Within scalar-relativistic r²SCAN, an isolated neutral Hf–Os atom pair (lowest electronic state found, relative to the separate atoms) (remark: not checked against measurements) is found to have a pair interaction energy at an interatomic distance of 1 Å of 263.0 eV. The reaction SiCl2(g) → SiCl2* (addition to dangling bonds; the Si atom bridges the two sites) at the two atoms of one dimer (bare Ge and bare Ge) on otherwise Cl-terminated Si(001)-(2×1) (2.36 nm² cell) was studied in HSE06-D3(BJ)//r²SCAN+rVV10 with a ωB97M-V cluster correction (remark: not checked against measurements), where its overall reaction energy, from the separated reactants to the product equals -1.92 eV. Within HSE06, N on O's site next to a vacancy of O in cubic Y2O3 (Ia-3) (in its lowest form at each charge) (remark: the supercell may bias an open shell's anisotropy; not checked against measurements) is found to have a ΔE^f (q = 0, hydrostatic, ΔV/V_0 = -1.5%) of 49 meV, a ΔE^f (q = 0, hydrostatic, ΔV/V_0 = +1.5%) of -54 meV, a change in defect formation energy at -2% biaxial strain in the (001) plane, most favorable orientation, charge state 0 of 28 meV, a change in defect formation energy at +2% biaxial strain in the (001) plane, most favorable orientation, charge state 0 of -102 meV, a formation enthalpy change of the defect in charge state 0 with uniaxial loading along [110] to -1% strain, preferred orientation of -7 meV and a formation enthalpy change of the defect in charge state 0 with uniaxial loading along [110] to +1% strain, preferred orientation of -36 meV. Within ωB97M-V//r²SCAN+rVV10, OH adsorbed on amorphous SiO2 with 2.1 OSiMe3 and 2.1 OH per nm² (coverage 0.69 per nm², intact) (remark: not checked against measurements; distant slab atoms move, so it may depend on the cell's size; one small patch, and a learned potential made the glass; the surface is metastable, as it has a lower form) is found to have an E_ad (negative values indicate attraction to the surface) of 0.17 eV. Mo(CO)6 adsorbed on amorphous HfO2 with 6.7 OH per nm² (1.19 nm² cell) was studied in transition-state theory on rev-vdW-DF2//r²SCAN+rVV10 (remark: not checked against measurements; one patch of a glass that a learned potential made), where its Arrhenius E_a for molecular desorption at 250 °C equals 0.45 eV, its log10 k_des (k_des in s⁻¹) for desorption of the intact molecule at 150 °C equals 11.5 and its log10 k_des (k_des in s⁻¹) for desorption of the intact molecule at 250 °C equals 12.5. Within r2SCAN, an H atom (neighbours Zn at 1.72 Å (which has 5 O), Ga at 1.95 Å (4 O); nearest O at 2.28 and 2.29 Å) with the most spin in its sphere at interstitial H (charge 0; as H on metal; nearest metals Zn at 1.7 Å, Ga at 1.9 Å, Ga at 2.7 Å, Zn at 2.9 Å and Ga at 2.9 Å) in amorphous Ga-Zn mixed oxide with a molar Ga-to-Zn ratio of 1:2 (remark: a learned potential made the glass; the structure isn't a minimum in HSE06; this form is never the stable one in HSE06) is found to have a ¹H Fermi contact hyperfine coupling of 872 MHz, a ¹H hyperfine interaction along the principal axis of weakest coupling of 869 MHz, an A_mid(¹H) (hyperfine principal value of intermediate magnitude) of 873 MHz and a largest-magnitude eigenvalue of the ¹H hyperfine matrix of 875 MHz. Cadmium at the silicon position in GeSi₃ (P-4m2) (an ordered alloy, on the 2g site with 2 Si + 2 Ge neighbours at a mean 2.38 Å) was studied in DD-RSH-CAM (remark: this charge state isn't settled), where its closest cadmium–silicon distance, charge state +1 equals 2.50 angstrom and its magnitude of the Cd displacement from its lattice site for defect charge +1 equals 0.12 angstrom. the oxidation of the Si-Ge bond in the SiGe cluster model SiH₂(OH)-GeH₃ by aqueous peracetic acid (3 further explicit waters, etchant at 1 mol/L, multistep oxidation) was studied in ωB97M-V/SMD//B3LYP-D4 (remark: this method missed its lab check), where its relative Gibbs energy of the pre-reactive complex (25 °C, separated reactants as zero) equals 16.9 kJ/mol, its free energy of activation from the separated reactants to the first transition state at 25 °C (Si–O bond formation with 2 hydrogen transfers) equals 69.9 kJ/mol, its ΔG of the first intermediate (adduct) vs. separated reactants at 25 °C equals 66.2 kJ/mol, its relative Gibbs energy of the adduct INT2 (25 °C, separated reactants as zero) equals 29.1 kJ/mol, its Gibbs energy of the third transition state relative to the separated reactants (Si-O forms, Ge-O forms, Si-Ge breaks and O-O breaks, 25 °C) equals 81.2 kJ/mol and its Gibbs energy ΔG of the post-reactive complex relative to the reactants at infinite separation (25 °C) equals -448.1 kJ/mol.